DFT results

Task: estimate the HISS result for N on O's site in amorphous InGaZnO4 (cooled at 3 K/ps) (Fermi level at the conduction band minimum, against ½N2 and ½O2) (remark: a learned potential made the glass; not checked against measurements, and a related check on crystals missed).
Answer: std. dev. of formation energy over sites, q = +1 0.40 eV and std. dev. of formation energy over sites, q = -1 0.30 eV